Ra2AcAgCu2O7 [Pmmm], compare: unasked by RPBE → E_g (RPBE) 0.00 eV
Sr2RuN2 [I4/mmm], compare: mixture by RPBE → E_g (RPBE) 0.00 eV
Sc3Pt3AlSi2 [P-62m], compare: mixture by RPBE → E_g (RPBE) 0.00 eV
1T-Li2MnO2, compare: mixture by RPBE → E_g (RPBE) 2.07 eV
TbRhBi [P6_3mc], compare: structure by RPBE (remark: 4f levels left out) → E_g (RPBE) 0.00 eV
PdBi2 [Pnnm], compare: structure by RPBE → E_g (RPBE) 0.00 eV; vs expt.: PdBi2 (α, C2/m): band gap 0 eV (a metal, no gap)
CsNi3Sn5 [P6/mmm], compare: unasked by RPBE → E_g (RPBE) 0.00 eV
Ta3C2N [P6_3/mmc], compare: mixture by RPBE → E_g (RPBE) 0.00 eV
L21 ScNi2Ga, compare: mixture by RPBE → E_g (RPBE) 0.00 eV
Lu2NiGe3 [P6/mmm], compare: mixture by RPBE → E_g (RPBE) 0.00 eV